First-principles data

a-Si$_{0.9}$Zr$_{0.1}$O$_{1.22}$N$_{0.52}$/4H-SiC / dielectric-dependent PBE0 (remark: a learned potential made the glass) / computed E$_{g}$ (insulator): 6.693 eV